low quartz (SiO$_2$), vacancy-vacancy pair ($\mathrm{V_{O}}$–$\mathrm{V_{O}}$), charge -1, spin 1/2, about C2 symmetry, nucleus: O with 2 Si at 1.62 Å, 6.03 Å from the atom with the most spin, mean of 2 alike
functional: PBEsol on HSE06 geometries
isotropic ¹⁷O hyperfine coupling a: -6.84 MHz
axial ¹⁷O hyperfine coupling b (A∥ = a + 2b): -0.15 MHz
quadrupole coupling eQVzz/h of ¹⁷O: -5.29 MHz
net spin on the atom (in its Voronoi cell): 0.002 electrons

alpha-Al$_2$O$_3$, vacancy-Ge pair ($\mathrm{V_{Al}}$–$\mathrm{Ge_{Al}}$), charge 0, spin 1, about C1 symmetry, nucleus: O with 3 Al at 1.87 to 1.94 Å, with the most spin, mean of 2 alike
functional: DD-PBE0 on HSE06 geometries
remark: the ground state is unsure
isotropic ¹⁷O hyperfine coupling a: -29.0 MHz
axial ¹⁷O hyperfine coupling b (A∥ = a + 2b): -63.9 MHz
quadrupole coupling eQVzz/h of ¹⁷O: -13.9 MHz
net spin on the atom (in its Voronoi cell): 0.828 electrons

monoclinic HfO2 (P21/c), Co on Hf's site, charge +2, spin 3/2, about C1 symmetry, nucleus: O with 1 Co at 1.84 Å and 2 Hf at 2.11 to 2.15 Å, 1.84 Å from the atom with the most spin
functional: DD-PBE0 on HSE06 geometries
remark: a lower, rearranged state exists; the ground state is unsure
isotropic ¹⁷O hyperfine coupling a: -3.07 MHz
axial ¹⁷O hyperfine coupling b (A∥ = a + 2b): 3.91 MHz
quadrupole coupling eQVzz/h of ¹⁷O: -7.28 MHz
net spin on the atom (in its Voronoi cell): 0.033 electrons

β-Ga2O3 (C2/m), Fe on Ga's site, charge +1, spin 2, on the Ga site with 6 O at a mean 2.00 Å, about C1 symmetry, nucleus: O with 1 Fe at 1.84 Å and 2 Ga at 1.90 to 2.06 Å, 1.84 Å from the atom with the most spin
functional: r2SCAN on HSE06 geometries
remark: the ground state is unsure; in a test radical the isotropic part was over 25% off the all-electron value
isotropic ¹⁷O hyperfine coupling a: -9.04 MHz
axial ¹⁷O hyperfine coupling b (A∥ = a + 2b): 3.49 MHz

ZnGaInO$_4$ (P2/m), In vacancy, Ga and Zn ordered in rows, charge 0, spin 1/2, on the In site with 6 O at a mean 2.19 Å, about C1 symmetry, nucleus: O with 1 O at 1.31 Å and 1 In at 2.41 Å, part of the defect and with the most spin
functional: PBEsol on HSE06 geometries
remark: the state is in doubt
isotropic ¹⁷O hyperfine coupling a: -23.2 MHz
axial ¹⁷O hyperfine coupling b (A∥ = a + 2b): -78.0 MHz
net spin on the atom (in its Voronoi cell): 0.461 electrons

wurtzite ZnO (P6$_3$mc), Zn vacancy, charge 0, spin 1, about Cs symmetry, nucleus: O with 3 Zn at 1.89 to 1.90 Å, 3.51 Å from the atom with the most spin
functional: hybrid DFT (HSE06)
isotropic ¹⁷O hyperfine coupling a: -3.59 MHz
axial ¹⁷O hyperfine coupling b (A∥ = a + 2b): -3.41 MHz
quadrupole coupling eQVzz/h of ¹⁷O: 2.99 MHz
field-gradient asymmetry η: 0.04
net spin on the atom (in its Voronoi cell): 0.043 electrons
net s spin on the atom (in its PAW sphere): 0.001 electrons

HfZrO4 (Pc), Fe on Hf's site, polar orthorhombic phase, Hf and Zr in alternate (001) planes, charge +2, spin 2, about C1 symmetry, nucleus: O with 1 Fe at 1.87 Å, 1 Hf at 2.14 Å and 2 Zr at 2.16 to 2.35 Å, 1.87 Å from the atom with the most spin
functional: r2SCAN on HSE06 geometries
remark: a lower, rearranged state exists; the ground state is unsure; in a test radical the isotropic part was over 25% off the all-electron value
isotropic ¹⁷O hyperfine coupling a: -0.54 MHz
axial ¹⁷O hyperfine coupling b (A∥ = a + 2b): 2.40 MHz